Within DFT (LDA), Cs<sub>2</sub>FBr (P4/mmm) (fixed Tl<sub>2</sub>FBr cell) is found to have a theoretical minimum vertical band gap of 3.759 eV.
Y4As2S3 (P-6m2) was studied in DFT-PBEsol (remark: without LO-TO splitting), where its ω<sub>max</sub>(Γ) equals 369 cm-1.
Within DFT (LDA), W<sub>7</sub>Re (C2/m) (remark: doubtful: it includes the strain energy of another functional's geometry) is found to have an enthalpy of formation of 0.03 eV/atom.
Within CHGNet 0.3.0 (machine-learned potential), MgZnAl<sub>4</sub>O<sub>8</sub> (F-43m) is found to have a V/N of 9.7 A^3/atom.
cubic diamond (carbon) was studied in MS2 (remark: without LO-TO splitting), where its ω<sub>max</sub>(Γ) equals 1368 cm-1. When C (Fd-3m) is measured, the highest zone-centre phonon is 1332.3 cm⁻¹ (diamond, Raman).
Within DFT-PBEsol, Au<sub>2</sub>CoIn (P3m1) (fixed Au<sub>2</sub>AgIn cell) is found to have a DOS within ~0.2 eV of E<sub>F</sub> of 0.945 states/eV per atom, a Fermi velocity averaged over the Fermi surface of 2.697 10⁵ m/s, a near-E<sub>F</sub> spin polarization of -69.14 %, a largest single-site spin moment (m<sub>max</sub>) of 1.689 μB, a direction-averaged Drude plasma frequency of 5.018 eV and an ab-plane unscreened plasma frequency of 5.148 eV.
Within vdW-DF-C09, rock-salt titanium nitride (remark: without LO-TO splitting) is found to have an ω<sub>max</sub>(Γ) of 542 cm-1.
A two-dimensional crystal of arsenic was studied in DFT (r2SCAN) (remark: doubtful: it relaxed to a cell whose proportions differ from the given one's by over 8%), where its average in-plane Young's modulus Y<sub>2D</sub> equals 40.69 N/m.
HfZrGe<sub>2</sub>O<sub>8</sub> (Pm) was studied in RPBE (remark: doubtful: it includes the strain energy of another functional's geometry), where its enthalpy of formation equals -2.21 eV/atom.
Within SevenNet-l3i5 (machine-learned potential), Au<sub>2</sub>AsPO<sub>8</sub> (C2) (+1% (001) biaxial strain) is found to have a total energy per atom referenced to zero strain of 0.444 meV/atom and an avg. in-plane stress (+ = tension) of 0.446 GPa.
Within CHGNet 0.3.0 (machine-learned potential), beta1-trinickel silicide (at a pressure of 5 GPa) is found to have a V/N of 10.5 A^3/atom.
HZO (P-4m2) (-3% [001] uniaxial strain) was studied in GW (G0W0@LDA), where its theoretical energy band gap equals 5.74 eV.